Computed values

r2SCAN+U, at the ground state's structure run on F6 K2 Si1 (#166) finished: estimated depth of Eu²⁺'s 5d level below the conduction band = 0.94 eV